## TiBaSi3O9 (space group P-6c2), neutral H interstitial (H(i)), 28-atom supercell
DFT (r2SCAN) results
net spin moment of the cell: 1 μB
largest spin moment on one atom: 0.673 μB

## ordered Na0.5Li0.5BaPdH3 (space group P-3m1)
WC results
volume: 14.9 Å³/atom